Calculated properties

Within r²SCAN ΔSCF on r²SCAN+rVV10 geometries, an N atom (bonded to 2 H and C, and to Cu of the surface) of intact adsorbed aniline on bare Cu(100) surface (coverage 0.99 × 10¹⁴ cm⁻²) (remark: not checked against measurements) is found to have a core-level N 1s binding-energy shift (relative to N bonded to 2 H and C in gaseous aniline, after adding the adsorbate-free surface's work function) of -0.11 eV, an initial-state part of the N 1s shift (relative to N bonded to 2 H and C in gaseous aniline, after adding the adsorbate-free surface's work function) of 2.53 eV and a final-state (screening) part of the N 1s shift (relative to N bonded to 2 H and C in gaseous aniline, after adding the adsorbate-free surface's work function) of -2.64 eV.

gaseous Sn(allyl) (name: (allyl)tin) was studied in binary-encounter-Bethe (BEB) theory on G0W0 levels//ωB97X-D3(BJ) (remark: not checked against measurements), where its total electron-impact ionization cross section at 8 eV equals 0.543 Å², its total electron-impact ionization cross section at 10 eV equals 1.51 Å², its total electron-impact ionization cross section at 12 eV equals 2.77 Å², its total electron-impact ionization cross section at 15 eV equals 4.54 Å², its total electron-impact ionization cross section at 20 eV equals 7.50 Å² and its total electron-impact ionization cross section at 30 eV equals 11.1 Å².

the reaction Si2H6* → 2 SiH3* on Si-terminated MnP-type RhSi(011) (axes b < a < c) precovered with 12.6 Si per nm² (1.58 nm² of surface per periodic cell) was studied in rev-vdW-DF2 (remark: this method missed its lab check on clean surfaces' barriers; the search may have missed a lower arrangement of the layer), where its activation barrier from the adsorbed reactant equals 0.79 eV, its reverse activation barrier from the separately adsorbed products equals 1.77 eV and its energy of the transition state relative to the gas-phase reactant equals 0.35 eV.

B replacing Al next to Ga replacing Al in aluminium nitride (charge state 0, Cs symmetry) was studied in RPBE at r²SCAN's lattice, where its mean distance from B to 4 N neighbours (for the defect's B) equals 1.664 Å.

Within r²SCAN on HSE06 geometries, Cd replacing Ga in β-gallium sesquioxide (#12) (charge +1, spin 1, on the Ga site with 6 O at a mean 2.00 Å, about Cs symmetry) is found to have a net spin on all the Cd atoms of 0.20 electrons, a net spin on all the Ga atoms of -0.03 electrons and a net spin on all the O atoms of 1.83 electrons.

Within r²SCAN, F-43m SiGe containing 3.7×10²⁰ cm⁻³ of S_Ge defects (1.56% of Ge sites) (ordered alloy at its undoped r2SCAN lattice constants, regularly spaced neutral dopants with local -43m symmetry) (remark: not checked against measurements; another form is close in energy, and other methods may prefer it) is found to have a mean nearest-neighbor distance of S of 2.473 Å, a displacement of S from the lattice site of 0.00 Å, a mean nearest-neighbor distance of the replaced atom in the undoped host of 2.402 Å, a mean linear lattice strain if the cell were freed of -0.013 %, a linear lattice strain per dopant density of -0.37 Å³ and a theoretical change in the band gap from the dopants' lattice strain alone of -0.001 eV.

Within optB86b-vdW on r²SCAN geometries, Rh diffusing by the vacancy mechanism in vanadium(III) nitride (#187) (on the V sublattice, in a pair with one V vacancy) (remark: not checked against measurements; activation energies built on it missed their lab check) is found to have a migration barrier (within the (001) plane) of 2.99 eV, a upper bound on the migration barrier (in all three dimensions) of 2.99 eV and a top of the highest hop in which the guest moves (above the lowest guest-vacancy pair) of 2.94 eV.

gaseous Ta(OMe)3 (name: trimethoxotantalum) was studied in CCSD(T)//ωB97X-D3(BJ) (remark: not checked against measurements; the ion is at best metastable), where its adiabatic electron affinity equals -0.36 eV and its anion vertical detachment energy equals 0.55 eV.